Calculated properties

AgTaO$_3$ (R3c)
functional: r2SCANh
formation energy: -2.25 eV per atom

W5B21 (P63/m)
functional: PBE+D3
formation energy: -0.25 eV per atom